{"formula": "near-interface oxygen vacancy in a-Al2O3/a-InGaZnO4", "case": "in the amorphous InGaZnO4, 1.5 Å away from interface 1", "xc": "HISS", "remark": "one site in one model; the glass itself may hold the carrier; a nearby site is lower; a lower state of another sort isn't counted; the carrier is trapped on other atoms nearby; a lower structure may be missing; the same calculation in HSE06 missed its lab check", "(+2/0) charge transition level above the a-InGaZnO4 VBM [eV]": 3.32}
{"formula": "an O vacancy with added NH near the interface of amorphous SiO2 on amorphous InGaZnO4 (model 2)", "case": "1.7 Å into the amorphous SiO2 from interface 1", "xc": "HISS", "remark": "one site in one model; a metastable level in HSE06; the same calculation in HSE06 missed its lab check", "(+2/+1) charge transition level above the a-InGaZnO4 VBM [eV]": 1.29, "(+1/0) charge transition level above the a-InGaZnO4 VBM [eV]": 0.92}